First-principles data

With DFT (r2SCAN), we obtain for CaCo₂O₄ [Fd-3m, no. 227] an energy relative to the Pnma phase of 94.41 meV per atom.